| Compound | Symmetry | Theory | Remark | Maximum zone-center phonon frequency (no LO-TO splitting) [cm⁻¹] |
|---|---|---|---|---|
| Ag2CaSiS4 | Pmn21 | PET-OMAD-S (machine-learned potential) | without LO-TO splitting | 516 |